[HSE06] near-interfacial oxygen vacancy in the GeO2/Ge(110) system, 0.6 Å into the amorphous GeO2 from interface 1, at a site bonded to 2 Ge (remark: one site in one model; shallow levels aren't counted): stable charge across the gap of Ge = 0.00 e